[revTPSS] HfZrO₄ (P2₁/c, #14) (remark: doubtful: it includes the strain energy of another functional's geometry): energy relative to the I41/amd structure = 10.90 meV/atom
[non-SCC DFTB (tight binding)] SiO₂ (I4₁/amd, #141), relaxed from anatase: energy relative to the I41/amd structure = 303.9 meV/atom
[rSCAN] MoGa (Pm-3m) (remark: doubtful: it includes the strain energy of another functional's geometry): energy relative to the I41/amd structure = 71.58 meV/atom
[DFT-r2SCAN] LiFeSe₂ (P6₃mc, #186) (remark: doubtful: it includes the strain energy of another functional's geometry): energy relative to the I41/amd structure = 7.27 meV/atom